We ran MS-B86bl on Cd₂Mg₄Se₃Te₃ (P3m1) and found that its electron effective mass m* is 0.19 m_0. We ran DFT (r2SCAN) on ordered Cs₁.₅K₀.₅AgSb (Pm) (remark: doubtful) and found that its electron effective mass m* is 0.45 m_0. When RbMg₄Sb₃ (P4/mmm) (-0.5% uniaxial strain parallel to [001]) is calculated with AM05, the electron effective mass m* is 0.37 m_0. When Al6Te2Se3S (P3m1) (+2% biaxial strain in the (0001) plane) is calculated with TM, the electron effective mass m* is 0.47 m_0. When KInC₂O₆ (R3̄) is calculated with mBEEF (remark: doubtful), the electron effective mass m* is 1.01 m_0. We ran r2SCAN+D3(BJ) on C18H10Cl2O2S2 (P-1) (at 2 GPa) (remark: doubtful) and found that its electron effective mass m* is 4.68 m_0. When Sn₄HfS₄Se₆ (P3m1) is calculated with DFT (r2SCAN), the electron effective mass m* is 0.46 m_0. When GaBN₂ (P3m1) (ε_biax = +1% in the (0001) plane) is calculated with DFT (LDA) (remark: doubtful), the electron effective mass m* is 0.40 m_0.